Relaxed structures from a DFT study of Te on As's site next to Zn on Ga's site in GaAs (F-43m)

They can include metastable forms and reference structures, such as a clean host or a free molecule. Learned potentials proposed many of the starting structures, and made any amorphous part.

A periodic cell (As127Ga127TeZn), relaxed in HSE06:
256
Lattice="-11.3671 11.3671 11.3671 11.3671 -11.3671 11.3671 11.3671 11.3671 -11.3671" pbc="T T T"
Ga 11.381 8.527 -8.509
Ga 8.526 11.381 -8.509
As 12.795 7.101 -7.095
As 9.945 9.946 -7.101
As 7.1 12.795 -7.095
Ga 11.369 5.681 -5.676
Ga 8.52 8.521 -5.685
Ga 5.68 11.37 -5.676
As 12.79 4.263 -4.257
As 9.944 7.103 -4.262
As 7.103 9.945 -4.263
As 12.786 9.943 -4.263
As 4.262 12.791 -4.257
As 9.942 12.786 -4.263
Ga 11.362 2.845 -2.841
Ga 17.047 2.847 -2.846
Ga 8.522 5.682 -2.844
Ga 14.209 5.684 -2.839
Ga 5.682 8.522 -2.844
Ga 11.364 8.523 -2.842
Ga 2.845 11.362 -2.841
Ga 8.523 11.364 -2.842
Ga 5.684 14.21 -2.839
Ga 2.847 17.047 -2.846
As 1.433 1.433 -1.423
As 7.104 1.42 -1.421
As 12.778 1.428 -1.417
As 18.47 1.43 -1.42
As 4.265 4.266 -1.423
As 9.942 4.265 -1.421
As 15.629 4.263 -1.419
As 1.42 7.104 -1.421
As 7.102 7.103 -1.422
As 12.787 7.105 -1.421
As 4.264 9.943 -1.421
As 9.939 9.94 -1.422
As 1.428 12.779 -1.417
As 7.104 12.787 -1.421
As 4.263 15.63 -1.419
As 1.43 18.471 -1.42
Ga 0.024 0.024 0.006
Ga 5.685 0 0.001
Ga 11.359 0.003 0.003
Ga 17.053 0.009 -0.003
Ga 2.849 2.85 0.001
Ga 8.522 2.843 -0.001
Ga 14.209 2.841 0
Ga 0 5.685 0.001
Ga 5.684 5.684 -0.001
Ga 11.367 5.683 -0.002
Ga 2.842 8.523 -0.001
Ga 8.521 8.521 -0.002
Ga 0.002 11.36 0.003
Ga 5.682 11.368 -0.002
Ga 11.358 11.358 -0.002
Ga 2.841 14.209 0
Ga 0.008 17.054 -0.003
As 1.423 -1.42 1.424
As 12.776 -1.412 1.423
As -1.42 1.424 1.424
As 4.263 1.422 1.421
As 9.94 1.424 1.421
As 15.627 1.419 1.423
As 1.421 4.264 1.421
As 7.102 4.263 1.42
As 12.788 4.262 1.42
As 4.262 7.103 1.42
As 9.946 7.104 1.419
As 1.423 9.941 1.421
As 7.104 9.947 1.419
As -1.413 12.776 1.423
As 4.262 12.789 1.42
As 1.418 15.628 1.423
As 18.454 -1.403 1.452
As -1.404 18.455 1.452
Ga 11.364 -2.841 2.846
Ga 2.844 0.001 2.844
Ga 8.524 -0.005 2.838
Ga 14.205 -0.003 2.845
Ga 0.001 2.844 2.844
Ga 5.683 2.842 2.842
Ga 11.368 2.839 2.839
Ga 17.05 2.841 2.842
Ga 2.841 5.683 2.842
Ga 8.529 5.68 2.836
Ga 14.217 5.682 2.833
Ga -0.005 8.525 2.838
Ga 5.68 8.529 2.836
Ga 11.369 8.526 2.837
Ga -2.842 11.365 2.846
Ga 2.838 11.368 2.839
Ga 8.525 11.37 2.836
Ga -0.004 14.206 2.845
Ga 5.682 14.217 2.834
Ga 2.841 17.05 2.842
As 12.8 7.107 4.25
As 7.106 12.801 4.25
As 7.104 -4.263 4.263
As 12.772 -4.262 4.278
As 4.262 -1.426 4.26
As 9.942 -1.421 4.264
As 15.627 -1.412 4.274
As 1.419 1.42 4.262
As 7.1 1.412 4.255
As 12.786 1.421 4.264
As -1.427 4.263 4.26
As 4.26 4.261 4.265
As 9.947 4.26 4.26
As 15.63 4.262 4.262
As -4.263 7.105 4.263
As 1.411 7.101 4.255
As 7.103 7.104 4.253
As -1.421 9.943 4.264
As 4.259 9.947 4.26
As 9.948 9.949 4.259
As -4.262 12.772 4.278
As 1.421 12.787 4.264
As -1.413 15.628 4.274
As 4.262 15.631 4.262
Ga 5.682 -5.682 5.683
Ga 11.358 -5.682 5.692
Ga 2.845 -2.842 5.688
Ga 8.522 -2.841 5.686
Ga 14.204 -2.841 5.686
Ga -0.001 0 5.686
Ga 5.68 -0.007 5.681
Ga 11.366 -0.002 5.684
Ga -2.843 2.845 5.688
Ga 2.838 2.839 5.687
Ga 8.526 2.825 5.67
Ga 14.211 2.839 5.682
Ga -5.682 5.683 5.683
Ga -0.008 5.681 5.681
Ga 5.686 5.687 5.675
Ga 11.391 5.678 5.659
Ga -2.842 8.523 5.686
Ga 2.825 8.526 5.669
Ga 8.523 8.523 5.666
Ga -5.682 11.358 5.692
Ga -0.003 11.367 5.684
Ga 5.677 11.391 5.659
Ga -2.842 14.204 5.686
Ga 2.839 14.212 5.682
As 7.104 -7.103 7.104
As 12.788 -7.104 7.103
As 4.264 -4.263 7.108
As 9.939 -4.262 7.111
As 15.628 -4.264 7.103
As 7.103 -1.421 7.106
As 12.786 -1.421 7.108
As 4.26 1.409 7.096
As 9.945 1.418 7.105
As 7.088 4.232 7.087
As -4.264 4.265 7.108
As 1.409 4.261 7.096
As 12.79 4.26 7.103
As -7.103 7.104 7.104
As -1.422 7.103 7.106
As 4.231 7.088 7.086
As 9.979 7.114 7.071
As -4.262 9.94 7.111
As 1.417 9.946 7.105
As 7.114 9.979 7.071
As -7.104 12.789 7.103
As -1.421 12.786 7.108
As 4.259 12.791 7.103
As -4.264 15.628 7.103
Ga 8.64 5.576 8.41
Ga 5.575 8.641 8.41
Ga 11.369 -8.52 8.525
Ga 8.521 -5.681 8.529
Ga 14.208 -5.683 8.524
Ga 5.682 -2.839 8.528
Ga 11.364 -2.841 8.528
Ga 2.837 -0.002 8.525
Ga 8.52 0.001 8.53
Ga -0.003 2.837 8.525
Ga 5.653 2.83 8.54
Ga 11.381 2.825 8.524
Ga -2.84 5.682 8.528
Ga 2.829 5.654 8.541
Ga -5.682 8.521 8.529
Ga 0.001 8.521 8.53
Ga 11.384 8.523 8.527
Ga -8.521 11.37 8.525
Ga -2.842 11.364 8.528
Ga 2.825 11.381 8.524
Ga 8.523 11.385 8.527
Ga -5.683 14.208 8.524
As 9.946 -7.103 9.946
As 7.102 -4.261 9.948
As 4.261 -1.419 9.947
As 9.944 -1.421 9.947
As 1.405 1.405 9.945
As 7.101 1.421 9.949
As 4.241 4.242 9.936
As -1.42 4.261 9.947
As -4.262 7.103 9.948
As 1.42 7.102 9.949
Te 7.101 7.102 9.949
As -7.103 9.947 9.946
As -1.422 9.945 9.947
As 9.979 9.979 9.936
As 9.964 4.232 9.962
As 4.231 9.964 9.962
Ga 2.833 2.833 11.344
Ga 8.529 -8.52 11.37
Ga 5.684 -5.682 11.366
Ga 2.841 -2.84 11.366
Ga 8.522 -2.839 11.368
Ga 5.678 0.004 11.372
Ga -2.841 2.841 11.366
Ga 8.51 2.83 11.397
Ga -5.683 5.684 11.366
Ga 0.003 5.678 11.372
Ga -8.521 8.529 11.37
Ga -2.84 8.522 11.368
Ga 2.829 8.51 11.397
Zn 5.548 5.549 11.503
Ga 8.64 8.641 11.475
As 7.102 -7.104 12.788
As 4.265 -4.261 12.785
As 9.942 -4.263 12.786
As 1.421 -1.419 12.787
As 7.103 -1.419 12.789
As -1.42 1.422 12.787
As 4.262 1.43 12.788
As 7.114 4.242 12.809
As -4.261 4.266 12.785
As 1.429 4.262 12.788
As -7.105 7.103 12.788
As -1.42 7.103 12.789
As 4.241 7.115 12.809
As -4.264 9.943 12.786
Ga 8.522 -5.683 14.208
Ga 5.684 -2.84 14.209
Ga 2.846 0.006 14.204
Ga 0.005 2.847 14.204
Ga 5.706 2.833 14.218
Ga -2.841 5.685 14.209
Ga 2.832 5.707 14.218
Ga 8.51 5.654 14.221
Ga -5.683 8.523 14.208
Ga 5.653 8.51 14.221
As 4.263 -1.419 15.629
As 1.422 1.422 15.628
As -1.42 4.263 15.629
As 4.262 4.262 15.621
As 7.101 7.102 15.63
Ga 2.846 -2.841 17.048
Ga 0.003 0.003 17.047
Ga -2.842 2.847 17.048
Ga 2.846 2.847 17.045
Ga 5.678 5.678 17.047
As 1.424 -1.418 18.469
As -1.419 1.425 18.469

A periodic cell (As127Ga127TeZn), relaxed in DD-r2SCAN (8.6% exact exchange):
256
Lattice="-11.3151 11.3151 11.3151 11.3151 -11.3151 11.3151 11.3151 11.3151 -11.3151" pbc="T T T"
Ga 11.329 8.488 -8.469
Ga 8.487 11.33 -8.469
As 12.736 7.068 -7.062
As 9.9 9.9 -7.068
As 7.068 12.737 -7.062
Ga 11.317 5.655 -5.65
Ga 8.481 8.482 -5.659
Ga 5.654 11.317 -5.65
As 12.731 4.244 -4.238
As 9.898 7.071 -4.243
As 7.07 9.899 -4.243
As 12.727 9.897 -4.243
As 4.243 12.732 -4.238
As 9.897 12.728 -4.243
Ga 5.658 2.828 -2.83
Ga 11.31 2.833 -2.828
Ga 16.969 2.834 -2.832
Ga 8.483 5.656 -2.831
Ga 14.144 5.659 -2.826
Ga 5.656 8.483 -2.831
Ga 11.312 8.484 -2.829
Ga 2.832 11.31 -2.828
Ga 8.484 11.312 -2.829
Ga 5.658 14.145 -2.826
Ga 2.833 16.969 -2.832
As 1.427 1.427 -1.417
As 7.071 1.414 -1.415
As 12.719 1.422 -1.411
As 18.386 1.424 -1.413
As 4.246 4.247 -1.416
As 9.897 4.246 -1.414
As 15.558 4.244 -1.412
As 1.413 7.072 -1.415
As 7.07 7.07 -1.416
As 12.729 7.072 -1.414
As 4.245 9.897 -1.414
As 9.894 9.894 -1.415
As 1.421 12.72 -1.411
As 7.072 12.729 -1.414
As 4.243 15.558 -1.412
As 1.423 18.386 -1.413
Ga 0.024 0.025 0.006
Ga 5.659 0.001 0.001
Ga 11.307 0.002 0.003
Ga 16.975 0.008 -0.003
Ga 2.836 2.837 0.002
Ga 8.483 2.83 -0.001
Ga 14.143 2.828 0
Ga 0 5.659 0.001
Ga 5.658 5.658 -0.001
Ga 11.315 5.657 -0.002
Ga 2.829 8.484 -0.001
Ga 8.482 8.483 -0.002
Ga 0.002 11.308 0.003
Ga 5.656 11.316 -0.002
Ga 11.306 11.307 -0.002
Ga 2.828 14.144 0
Ga 0.008 16.976 -0.003
As 1.417 -1.413 1.418
As 12.718 -1.407 1.416
As 18.371 -1.396 1.446
As -1.414 1.418 1.418
As 4.244 1.415 1.415
As 9.895 1.417 1.414
As 15.556 1.413 1.416
As 1.415 4.244 1.415
As 7.07 4.243 1.414
As 12.73 4.243 1.414
As 4.243 7.07 1.414
As 9.901 7.072 1.413
As 1.416 9.896 1.414
As 7.071 9.901 1.413
As -1.407 12.719 1.416
As 4.242 12.73 1.414
As 1.412 15.556 1.416
As -1.397 18.371 1.446
Ga 11.312 -2.828 2.833
Ga 2.831 0.001 2.832
Ga 8.485 -0.005 2.825
Ga 14.14 -0.004 2.832
Ga 0.001 2.832 2.832
Ga 5.657 2.829 2.829
Ga 11.316 2.826 2.826
Ga 16.972 2.828 2.829
Ga 2.828 5.657 2.829
Ga 8.489 5.654 2.824
Ga 14.151 5.656 2.821
Ga -0.005 8.486 2.825
Ga 5.654 8.49 2.824
Ga 11.317 8.487 2.824
Ga -2.829 11.313 2.833
Ga 2.825 11.316 2.826
Ga 8.486 11.318 2.824
Ga -0.004 14.141 2.832
Ga 5.656 14.152 2.821
Ga 2.828 16.973 2.829
As 7.072 -4.243 4.244
As 4.243 -1.419 4.241
As 9.897 -1.414 4.245
As 1.413 1.414 4.243
As 7.068 1.405 4.236
As 12.728 1.414 4.244
As -1.42 4.244 4.241
As 4.241 4.241 4.245
As 9.901 4.24 4.24
As 15.559 4.243 4.243
As -4.244 7.072 4.244
As 1.404 7.069 4.236
As 7.071 7.071 4.234
As 12.742 7.074 4.231
As -1.415 9.897 4.245
As 4.239 9.902 4.24
As 9.903 9.903 4.24
As 1.414 12.729 4.244
As 7.074 12.742 4.231
As 4.242 15.559 4.243
As 12.713 -4.242 4.259
As 15.556 -1.407 4.254
As -4.243 12.714 4.259
As -1.407 15.556 4.254
Ga 8.487 2.812 5.643
Ga 5.66 5.661 5.649
Ga 11.339 5.651 5.633
Ga 2.811 8.488 5.643
Ga 8.484 8.484 5.64
Ga 5.651 11.34 5.633
Ga 5.656 -5.656 5.657
Ga 11.306 -5.655 5.666
Ga 2.832 -2.829 5.663
Ga 8.484 -2.828 5.66
Ga 14.139 -2.828 5.66
Ga -0.001 0 5.66
Ga 5.654 -0.007 5.655
Ga 11.314 -0.003 5.658
Ga -2.83 2.833 5.663
Ga 2.825 2.826 5.662
Ga 14.146 2.826 5.656
Ga -5.656 5.657 5.657
Ga -0.008 5.655 5.655
Ga -2.829 8.484 5.66
Ga -5.656 11.307 5.666
Ga -0.003 11.315 5.658
Ga -2.829 14.14 5.66
Ga 2.825 14.147 5.656
As 9.933 7.081 7.039
As 7.081 9.934 7.039
As 7.071 -7.07 7.072
As 12.729 -7.071 7.07
As 4.245 -4.243 7.076
As 9.894 -4.242 7.078
As 15.557 -4.244 7.07
As 7.07 -1.414 7.074
As 12.727 -1.414 7.075
As 4.241 1.404 7.064
As 9.9 1.411 7.073
As -4.244 4.246 7.076
As 1.403 4.241 7.064
As 7.056 4.212 7.054
As 12.732 4.24 7.071
As -7.071 7.072 7.071
As -1.415 7.071 7.074
As 4.211 7.056 7.054
As -4.243 9.894 7.078
As 1.41 9.9 7.073
As -7.072 12.73 7.07
As -1.415 12.728 7.075
As 4.239 12.733 7.071
As -4.245 15.557 7.07
Ga 8.601 5.549 8.371
Ga 5.549 8.602 8.371
Ga 11.317 -8.481 8.486
Ga 8.482 -5.655 8.49
Ga 14.143 -5.656 8.485
Ga 5.656 -2.826 8.49
Ga 11.312 -2.828 8.489
Ga 2.824 -0.002 8.486
Ga 8.481 0.001 8.491
Ga -0.003 2.824 8.486
Ga 5.628 2.818 8.502
Ga 11.329 2.812 8.485
Ga 2.817 5.629 8.502
Ga -2.827 5.656 8.489
Ga -5.656 8.483 8.49
Ga 0.001 8.482 8.491
Ga 11.332 8.484 8.488
Ga -8.482 11.318 8.486
Ga -2.829 11.313 8.489
Ga 2.811 11.33 8.485
Ga 8.484 11.333 8.488
As 9.901 -7.07 9.901
As 7.07 -4.242 9.903
As 4.241 -1.413 9.902
As 9.899 -1.414 9.902
As 1.398 1.399 9.9
As 7.069 1.415 9.904
As -1.413 4.242 9.902
As 4.223 4.224 9.894
As 9.919 4.212 9.917
As -4.242 7.07 9.903
As 1.414 7.069 9.904
Te 7.065 7.066 9.907
As -7.071 9.901 9.901
As -1.415 9.899 9.902
As 4.211 9.919 9.917
As 9.933 9.934 9.892
Ga 8.489 -8.481 11.319
Ga 5.658 -5.656 11.315
Ga 2.828 -2.827 11.314
Ga 8.483 -2.826 11.316
Ga 5.652 0.004 11.32
Ga -2.828 2.828 11.314
Ga 2.82 2.82 11.293
Ga 8.47 2.818 11.344
Ga -5.657 5.658 11.314
Ga 0.004 5.652 11.32
Ga -8.482 8.49 11.319
Ga -2.827 8.483 11.316
Ga 2.817 8.471 11.344
Ga 8.601 8.602 11.423
Zn 5.52 5.52 11.452
As 7.07 -7.071 12.73
As 4.246 -4.241 12.726
As 9.897 -4.243 12.727
As 1.414 -1.413 12.729
As 7.07 -1.413 12.731
As -1.413 1.415 12.729
As 4.242 1.423 12.73
As -4.242 4.246 12.726
As 1.422 4.243 12.73
As 7.078 4.224 12.749
As -7.072 7.07 12.73
As -1.413 7.071 12.731
As 4.223 7.079 12.749
As -4.244 9.897 12.727
Ga 8.483 -5.657 14.143
Ga 5.658 -2.827 14.145
Ga 2.833 0.006 14.139
Ga 0.005 2.833 14.139
Ga -2.828 5.659 14.145
Ga -5.657 8.484 14.143
Ga 5.679 2.82 14.153
Ga 8.47 5.629 14.155
Ga 2.82 5.68 14.153
Ga 5.628 8.471 14.155
As 4.242 4.243 15.55
As 4.243 -1.413 15.558
As 1.415 1.416 15.557
As -1.413 4.244 15.558
As 7.069 7.069 15.558
Ga 2.833 -2.828 16.97
Ga 0.002 0.003 16.97
Ga -2.829 2.834 16.97
Ga 2.833 2.833 16.967
Ga 5.652 5.652 16.969
As 1.418 -1.412 18.385
As -1.412 1.418 18.385

A periodic cell (As127Ga127TeZn), relaxed in r2SCAN:
256
Lattice="-11.3357 11.3357 11.3357 11.3357 -11.3357 11.3357 11.3357 11.3357 -11.3357" pbc="T T T"
Ga 11.35 8.503 -8.484
Ga 8.502 11.35 -8.484
As 12.76 7.081 -7.075
As 9.918 9.918 -7.081
As 7.081 12.76 -7.075
Ga 11.337 5.665 -5.661
Ga 8.497 8.497 -5.669
Ga 5.665 11.338 -5.661
As 9.917 7.084 -4.251
As 7.083 9.917 -4.251
As 12.751 9.916 -4.25
As 9.915 12.751 -4.25
As 12.754 4.251 -4.246
As 4.251 12.755 -4.246
Ga 5.668 2.833 -2.835
Ga 11.33 2.838 -2.833
Ga 17 2.839 -2.838
Ga 8.498 5.667 -2.836
Ga 14.17 5.669 -2.831
Ga 5.666 8.499 -2.836
Ga 11.333 8.5 -2.834
Ga 2.837 11.331 -2.833
Ga 8.499 11.333 -2.834
Ga 5.668 14.171 -2.831
Ga 2.839 17 -2.837
As 1.429 1.43 -1.419
As 7.084 1.417 -1.417
As 12.742 1.425 -1.413
As 18.419 1.426 -1.416
As 4.254 4.254 -1.419
As 9.915 4.253 -1.416
As 15.586 4.251 -1.415
As 1.416 7.085 -1.417
As 7.082 7.083 -1.418
As 12.752 7.085 -1.417
As 4.253 9.915 -1.416
As 9.912 9.913 -1.417
As 1.424 12.743 -1.413
As 7.085 12.752 -1.416
As 4.251 15.587 -1.415
As 1.426 18.42 -1.416
Ga 0.024 0.024 0.006
Ga 5.669 0.001 0.001
Ga 11.328 0.002 0.003
Ga 17.006 0.008 -0.003
Ga 2.841 2.842 0.002
Ga 8.499 2.835 -0.001
Ga 14.169 2.834 0
Ga 0 5.67 0.001
Ga 5.668 5.669 -0.001
Ga 11.336 5.667 -0.002
Ga 2.834 8.499 -0.001
Ga 8.497 8.498 -0.002
Ga 0.002 11.329 0.003
Ga 5.667 11.336 -0.002
Ga 11.327 11.327 -0.002
Ga 2.833 14.17 0
Ga 0.008 17.007 -0.003
As 1.42 -1.416 1.42
As 12.742 -1.409 1.419
As 18.404 -1.398 1.449
As -1.416 1.42 1.42
As 4.251 1.418 1.418
As 9.913 1.419 1.417
As 15.584 1.415 1.419
As 1.417 4.252 1.418
As 7.082 4.251 1.417
As 12.753 4.251 1.416
As 4.25 7.083 1.417
As 9.919 7.085 1.415
As 1.419 9.914 1.417
As 7.084 9.919 1.415
As -1.41 12.742 1.419
As 4.25 12.753 1.416
As 1.415 15.585 1.419
As -1.399 18.405 1.449
Ga 11.333 -2.834 2.839
Ga 2.836 0.001 2.837
Ga 8.501 -0.005 2.83
Ga 14.166 -0.004 2.837
Ga 0.001 2.837 2.837
Ga 5.667 2.834 2.835
Ga 11.336 2.831 2.831
Ga 17.003 2.834 2.834
Ga 2.833 5.668 2.834
Ga 8.505 5.665 2.829
Ga 14.177 5.666 2.826
Ga -0.006 8.501 2.83
Ga 5.664 8.506 2.829
Ga 11.338 8.502 2.829
Ga -2.834 11.334 2.838
Ga 2.831 11.337 2.831
Ga 8.502 11.338 2.829
Ga -0.004 14.167 2.837
Ga 5.666 14.178 2.826
Ga 2.833 17.003 2.834
As 4.251 -1.422 4.249
As 7.081 1.407 4.244
As 9.919 4.248 4.248
As -1.422 4.251 4.249
As 1.406 7.081 4.243
As 7.083 7.084 4.242
As 12.765 7.087 4.238
As 4.247 9.92 4.248
As 9.921 9.921 4.247
As 7.087 12.765 4.238
As 7.085 -4.251 4.251
As 12.737 -4.25 4.266
As 9.915 -1.417 4.253
As 15.584 -1.409 4.262
As 1.415 1.416 4.251
As 12.751 1.417 4.252
As 4.248 4.249 4.253
As 15.587 4.251 4.25
As -4.252 7.085 4.251
As -1.418 9.915 4.253
As -4.251 12.738 4.266
As 1.416 12.752 4.252
As -1.41 15.585 4.262
As 4.25 15.588 4.25
Ga 11.36 5.662 5.644
Ga 5.661 11.36 5.644
Ga 5.667 -5.666 5.668
Ga 11.327 -5.666 5.676
Ga 2.837 -2.834 5.673
Ga 8.499 -2.833 5.671
Ga 14.165 -2.834 5.67
Ga -0.001 0 5.671
Ga 5.665 -0.007 5.666
Ga 11.335 -0.002 5.668
Ga -2.835 2.838 5.673
Ga 2.83 2.831 5.672
Ga 8.502 2.817 5.654
Ga 14.172 2.831 5.667
Ga -5.667 5.667 5.668
Ga -0.007 5.665 5.666
Ga 5.67 5.671 5.66
Ga -2.834 8.5 5.671
Ga 2.816 8.503 5.653
Ga 8.499 8.5 5.65
Ga -5.666 11.327 5.676
Ga -0.003 11.335 5.668
Ga -2.834 14.165 5.67
Ga 2.831 14.172 5.667
As 7.084 -7.083 7.084
As 12.753 -7.084 7.083
As 4.253 -4.251 7.089
As 9.912 -4.25 7.091
As 15.585 -4.252 7.083
As 7.083 -1.417 7.087
As 12.75 -1.417 7.088
As 4.249 1.407 7.078
As 9.918 1.413 7.086
As 1.406 4.249 7.078
As 7.068 4.219 7.067
As 12.755 4.248 7.084
As -4.252 4.253 7.089
As -7.084 7.085 7.084
As -1.417 7.084 7.087
As 4.219 7.069 7.066
As 9.951 7.094 7.052
As -4.251 9.913 7.091
As 1.413 9.918 7.085
As 7.094 9.952 7.052
As -7.085 12.753 7.083
As -1.418 12.751 7.088
As 4.247 12.756 7.084
As -4.253 15.585 7.083
Ga 8.617 5.559 8.386
Ga 5.559 8.617 8.386
Ga 11.338 -8.497 8.501
Ga 8.497 -5.666 8.506
Ga 14.168 -5.667 8.5
Ga 5.666 -2.831 8.505
Ga 11.332 -2.833 8.504
Ga 2.829 -0.002 8.502
Ga 8.496 0.001 8.507
Ga -0.002 2.83 8.502
Ga 5.638 2.824 8.519
Ga 11.35 2.817 8.501
Ga 2.823 5.639 8.518
Ga -2.832 5.667 8.505
Ga -5.666 8.498 8.506
Ga 0.001 8.497 8.507
Ga 11.353 8.5 8.504
Ga -8.497 11.338 8.501
Ga -2.834 11.333 8.504
Ga 2.816 11.35 8.501
Ga 8.499 11.353 8.504
As 9.919 -7.083 9.919
As 7.083 -4.249 9.921
As 4.249 -1.415 9.92
As 9.916 -1.417 9.92
As 1.401 1.402 9.918
As 7.081 1.417 9.922
As -1.416 4.25 9.92
As 4.233 4.234 9.914
As 9.937 4.219 9.935
As -4.25 7.083 9.921
As 1.417 7.082 9.922
Te 7.076 7.077 9.927
As -7.084 9.919 9.919
As -1.417 9.917 9.92
As 4.219 9.937 9.935
As 9.951 9.952 9.909
Ga 8.505 -8.496 11.339
Ga 5.668 -5.667 11.335
Ga 2.833 -2.832 11.335
Ga 8.498 -2.832 11.337
Ga 5.662 0.004 11.341
Ga -2.833 2.833 11.335
Ga 2.825 2.826 11.313
Ga -5.667 5.669 11.335
Ga 0.004 5.663 11.341
Ga -8.497 8.506 11.339
Ga -2.832 8.499 11.337
Ga 8.485 2.824 11.365
Ga 2.823 8.485 11.365
Ga 8.617 8.617 11.444
Zn 5.53 5.531 11.473
As 4.254 -4.249 12.75
As -4.249 4.254 12.75
As 7.083 -7.084 12.753
As 9.915 -4.251 12.75
As 1.417 -1.415 12.752
As 7.083 -1.415 12.754
As -1.416 1.418 12.752
As 4.25 1.426 12.753
As 7.089 4.233 12.77
As 1.425 4.251 12.753
As -7.085 7.083 12.753
As -1.416 7.084 12.754
As 4.233 7.089 12.77
As -4.252 9.915 12.75
Ga 8.499 -5.667 14.169
Ga 5.668 -2.832 14.17
Ga 2.838 0.006 14.165
Ga 0.005 2.839 14.165
Ga 5.69 2.826 14.178
Ga 8.485 5.639 14.18
Ga -2.833 5.669 14.17
Ga 2.825 5.691 14.178
Ga -5.668 8.499 14.169
Ga 5.638 8.485 14.18
As 4.251 -1.415 15.586
As 1.418 1.419 15.585
As -1.416 4.252 15.586
As 4.25 4.251 15.578
As 7.081 7.082 15.587
Ga 2.839 -2.833 17.001
Ga 0.003 0.003 17.001
Ga -2.834 2.839 17.001
Ga 2.838 2.839 16.998
Ga 5.662 5.663 17
As 1.42 -1.414 18.418
As -1.415 1.421 18.418
